Calculated properties

crystal; space group; method; remark; result
ordered In0.25Al0.75Sb; Cm; DFT-PBEsol; -; ΔHf -0.11 eV/atom
Al8P7As; R3m; DFT (r2SCAN); without LO-TO splitting; top zone-centre optical mode 490 cm^-1